Computed values

Task: estimate the r²SCAN+U+rVV10 result for SnTe5 [P2/m, no. 10].
Answer: bulk modulus B0 39 GPa

Q: What does HSE06 hybrid DFT give for K2HgSe2 [I4/mmm]?
A: The net magnetic moment μ is 0.00 μB/atom.